DFT results

r2SCAN gives the (110) facet of Fe₄Pt₃Ni (space group P4/mmm) (9.4 Å film) a magnetization M of 1.8 Bohr magnetons per atom. HSE12 predicts that the (001) facet of gadolinium sesquisulfide (space group Pnma) (15.1 Å film) has a magnetization M of 2.8 Bohr magnetons per atom. r2SCAN predicts that La₂FePdO₆ (space group R3̄) (remark: not the ground state) has a magnetization M of 0.4 Bohr magnetons per atom. r2SCAN predicts that the (001) facet of TbNiAl₂ (space group Cmcm) (3.4 Å film) has a magnetization M of 1.6 Bohr magnetons per atom. SOGGA predicts that the (100) facet of BaMn₂Ge₂ (space group I4/mmm) (8.1 Å film) has a magnetization M of 0.9 Bohr magnetons per atom. PBEsol gives a film with its surfaces parallel to the (110) planes of Ta₅Mo₄Co (about 9 Å thick, with Ru for the outermost Co) a magnetization M of 0.0 Bohr magnetons per atom. r2SCAN predicts that a film with its surfaces parallel to the (101̄1) planes of Fe₃SnGe (about 8 Å thick (on the ordered crystal's own axes), with Ru for the outermost Fe) has a magnetization M of 1.2 Bohr magnetons per atom. LDA+SOC predicts that L12 Mn₃Sb (space group Pm3̄m) has a magnetization M of 2.1 Bohr magnetons per atom. PBEsol predicts that Cu₄MnTe₃Se (space group Cm) has a magnetization M of 0.3 Bohr magnetons per atom. PBEsol gives the (001) facet of cesium plutonyl chloride (space group C2/m) (11.8 Å film) a magnetization M of 0.2 Bohr magnetons per atom. r2SCAN predicts that CoNi4Pd (space group P4/mmm) has a magnetization M of 0.9 Bohr magnetons per atom. r2SCAN gives a film with its surfaces parallel to the (101̄0) planes of FePt₂ (about 13 Å thick) a magnetization M of 1.4 Bohr magnetons per atom. HSE06 gives silver nickelate (space group C2/c) a magnetization M of 0.2 Bohr magnetons per atom. HISS gives the (001) facet of trimanganese silicide (space group Pmmn) (4.2 Å film) (remark: doubtful: the cells may differ in a second way, such as a distortion that only some of them made, so their differences needn't come from the stated change) a magnetization M of 2.8 Bohr magnetons per atom. HSE06 gives Fe₂Ir₄Pt₃ (space group C2/m) (remark: not the ground state) a magnetization M of 1.0 Bohr magnetons per atom. WC gives the (0001) facet of Rh₄Ni (space group R3̄m) (10.7 Å film) a magnetization M of 0.2 Bohr magnetons per atom. HSE06 gives HoMn₂Si₂ (space group I4/mmm) a magnetization M of 1.8 Bohr magnetons per atom. In the lab, HoMn2Si2 (I4/mmm) shows a saturation moment per atom of 1.33 μB (ThCr2Si2 type, powder, 4.2 K, at 20 kOe, Faraday method). HSE06 predicts that the (110) surface of CoPtCu2 (space group P4mm) (3.8 Å film) has a magnetization M of 0.6 Bohr magnetons per atom. r2SCAN gives the (010) facet of FeCo₃Pt (space group P2₁/m) (5.4 Å film) a magnetization M of 1.9 Bohr magnetons per atom. MS-PBEl gives the (110) facet of VMn₂Co (space group Fm3̄m) (8.0 Å film) (remark: doubtful) a magnetization M of 1.4 Bohr magnetons per atom. r2SCAN gives VSnO₂ (space group R3̄m) a magnetization M of 0.5 Bohr magnetons per atom. PBEsol predicts that a film with its surfaces parallel to the (101̄0) planes of Ti₂NiAl₃ (about 9 Å thick (on the ordered crystal's own axes), with Pt for the outermost Al) (remark: doubtful) has a magnetization M of 0.1 Bohr magnetons per atom. r2SCAN+rVV10 predicts that the (112̄0) facet of Co₃PdNi₂ (space group P3m1) (5.1 Å film) has a magnetization M of 1.3 Bohr magnetons per atom. HSE12s predicts that the (110) facet of manganese aluminum (space group Pm3̄m) (14.4 Å film) has a magnetization M of 1.9 Bohr magnetons per atom. r2SCAN predicts that a film with its surfaces parallel to the (001) planes of VFe₂Pt₂ (about 8 Å thick ({110} on the underlying tetragonal axes), with Pd for the outermost Pt) (remark: doubtful) has a magnetization M of 0.8 Bohr magnetons per atom. r2SCAN predicts that the (0001) facet of Fe₄Co₃ (space group R3̄m) (5.7 Å film) has a magnetization M of 2.4 Bohr magnetons per atom. PBEsol+SOC gives a film with its surfaces parallel to the (001) planes of Rh₃Ni₄ (about 12 Å thick ({100} on the underlying cubic axes), with Co for the outermost Rh) a magnetization M of 1.0 Bohr magnetons per atom. optPBE-vdW predicts that the (110) facet of LaTa₂Fe₃ (space group P4/mmm) (8.6 Å film) has a magnetization M of 0.4 Bohr magnetons per atom. PBEsol gives the (101̄0) facet of Fe₂Co₂PtNi (space group P3̄m1) (3.5 Å film) a magnetization M of 1.8 Bohr magnetons per atom. MS-PBEl predicts that the (001) facet of UCrO₄ (space group P2₁/c) (10.7 Å film) has a magnetization M of 0.7 Bohr magnetons per atom. PBEsol predicts that the (101̄0) facet of Sn₂NiF₆ (space group P3̄) (15.2 Å film) has a magnetization M of 0.2 Bohr magnetons per atom. OFR2 predicts that Fe7Ga3 (space group C2/m) has a magnetization M of 1.6 Bohr magnetons per atom.